Ba4CaLaFe6O16 (Pmmm), interstitial O / r²SCAN+U / binding energy of one added O atom 0.00 eV / volume that one added O atom takes up 2.0 Å³ / change of the cell's net moment with one O atom added 0.00 μB / size of the change of volume on adding one O atom 2.0 Å³